Simulation summary

We ran r2SCAN meta-GGA on NaCl-type lanthanum monoxide and found that its real relative permittivity (n² − k²) at 633 nm is -7.4 and its imaginary part of the dielectric function at 633 nm is 3.4.